Within PBEsol, the (010) surface of Ta2O5 (Pmmn) (6.6 Å film) is found to have an ionization potential of 5.5 eV.

rhombohedral InGaNAs(11-20) (R3m, no. 160) (7.4 Å thin film) was studied in LDA, where its ionization potential equals 4.9 eV.

Within PBE, the (001) surface of InGaAlN3 (P21) (14.6 Å film) is found to have an ionization potential of 6.0 eV.

trigonal SnSi₃(10-10) (P-3m1, no. 164) (hydrogen-terminated film, 14.0 Å thick) was studied in HSE03 (remark: doubtful: the step to a band edge, which was taken from another method's bands, may not hold here), where its ionization potential equals 4.4 eV.

An ultrathin sheet of BiSbSeTe₂ was studied in PBE (remark: doubtful), where its ionization potential equals 4.1 eV.

Within BLYP, the (11-20) surface of anti-CdCl2-type Cs2O (R-3m) (6.2 Å film) is found to have an ionization potential of 1.2 eV.

Within AM05, the (10-10) surface of 4H-SiC (P63mc) (8.1 Å film, hydrogen-capped) is found to have an ionization potential of 4.9 eV.

Within PBEsol, cubic CsKSe(110) (F-43m, no. 216) (14.2 Å thin film) is found to have an ionization potential of 3.4 eV.